formula & space group & system & method & result \\
\hline
rhombohedral C3 N4 Nb2 Ti5 & R3m, #160 & under an applied pressure of 8 GPa & PBE & D(E) averaged from about 0.4 eV below to about 0.4 eV above E$_{F}$ 0.337 states/eV per atom \\
bct tin & I4/mmm, #139 & - & WC & D(E) averaged from about 0.4 eV below to about 0.4 eV above E$_{F}$ 0.547 states/eV per atom \\
hexagonal Mn3 Si1 W2 & P6$_{3}$/mmc, #194 & - & SCAN & D(E) averaged from about 0.4 eV below to about 0.4 eV above E$_{F}$ 0.713 states/eV per atom; electron spin polarization in an energy window around E$_{F}$ 44.54 %; largest local magnetic moment (spin contribution) 1.706 μ_B \\
MnCoPt2 & Pmmm & - & LDA & D(E) averaged from about 0.4 eV below to about 0.4 eV above E$_{F}$ 1.115 states/eV per atom; largest local magnetic moment (spin contribution) 3.034 μ_B \\